## cubic Cu in Fm-3m, #225, brittle cleavage along a (111) sheet of Zn solutes occupying Cu lattice sites, 4.52 Zn atoms/nm² (1 per 4 primitive surface cells), charge-neutral supercell, cleaved between atomic layers 2.06 Å apart
r²SCAN results
remark: not checked against measurements
change in the rigid work of separation per Zn atom (from the pure crystal's): -0.25 eV
peak traction (in rigid separation): 20.9 GPa
relative change in the peak traction (from the pure crystal's): -5.8 %